DFT results

Crystal	Case	Theory	Remark	Adsorption energy (negative values indicate binding) [eV]	Change in adsorption energy relative to the clean surface (positive = weaker binding) [eV]
NH3 adsorbed on Cl-precovered Rh(211) with 5.6 Cl atoms per nm²	simulation cell of 1.07 nm² in the surface plane	RPBE//rev-vdW-DF2	the same calculation in rev-vdW-DF2 missed its lab check on clean surfaces	-0.78	-0.07